Calculations on triclinic GaSeS [P1, triclinic] with TASK yield a theoretical widest DOS gap near the Fermi level EF of 1.625 eV and a theoretical E_LUMO − E_HOMO of 1.625 eV.